Computed values

the AuBa2 (110) surface (Fd-3m) (11.6 Å thick) was studied in SevenNet-0 (machine-learned potential), where its surface energy per unit area equals 0.23 J m-2.

Au substituting for Pd (site 1 of 2) in PdF3 (P321) (1 in 9) was studied in PBEsol+DMFT, where its maximum dynamically screened moment of a d shell in the paramagnetic state equals 1.200 μ_B and its max. instantaneous d moment equals 1.567 μ_B.

Within HSE06, AgAuSr (Pnma) (remark: doubtful: it includes the strain energy of another functional's geometry) is found to have a formation energy of -0.51 eV per atom.

A (100) thin film of SnTe5 (thickness ~11 Å, S replacing the outermost Te atoms) was studied in HSEsol+SOC, where its vacuum work function equals 5.97 eV.

Within r2SCAN+D3(BJ), a Cu_Si center in beta-carborundum (substituted fraction x = 1/27) (remark: doubtful) is found to have a substitutional energy of 5.38 eV.

the Sc5SiTe4 (100) surface (I4/m) (4.5 Å thick) was studied in r2SCAN+D3(BJ)-ATM, where its vacuum work function equals 3.55 eV.

An As_N center (next to 2 Al and 2 Ga) in Al2Ga2NP3 (Pm) (substituted fraction x = 1/4) was studied in r2SCAN+D3(BJ), where its substitutional energy equals -0.14 eV.

the CdPb4S5 (100) surface (Immm) (8.2 Å thick) was studied in GGA-PBEsol, where its ionization energy equals 4.74 eV.

the Al3RuHf2 (10-10) surface (P63/mmc) (4.5 Å thick) was studied in BEEF-vdW, where its vacuum work function equals 3.84 eV.

PbSnCd2PAs3 (P1) was studied in LDA (remark: doubtful: it includes the strain energy of another functional's geometry), where its Cd2Sn2PAs3–Cd2Pb2PAs3 mixing energy (C2 endmembers as reference) equals 0.455 meV atom⁻¹.

BiSbSTeSe (Cm) was studied in SCAN, where its electron effective mass equals 0.40 mₑ.

The (010) surface of InAl2P3 (Cc) (17.8 Å film) was studied in HSE06, where its calculated smallest valence-to-conduction band gap at the same k-point equals 2.344 eV.